First-principles data

RPBE//rev-vdW-DF2 gives the reaction Rh(EtCp)(cod)* → Rh(EtCp)* + cod* on Rh(211) precovered with 7.9 NH per nm² (1.78 nm² cell, cod: 1,5-cyclooctadiene) (remark: the clean surface was searched harder than the layer; DFT didn't follow the whole path; it binds differently on the clean surface; the clean surface's value is doubtful) a TS energy shift, covered minus clean surface, gas-referenced of 2.37 eV.
r²SCAN+rVV10 gives the reaction GeCl4(g) + H* → GeCl3* + HCl(g) (exchange with a surface group; the two bonds swap partners) at a surface Ge atom on Ge(110)-H surface (1.36 nm² cell) a ΔZPE‡ (transition state minus adsorbed state) of -0.09 eV, a zero-point vibrational energy (ZPVE) correction to the TS energy, relative to the separated reactants of -0.08 eV, a ZPE correction to the adsorption energy of the unreacted adsorbed state of 0.01 eV and a ΔE_ZPE of the overall reaction, from separated reactants to separated products of -0.04 eV.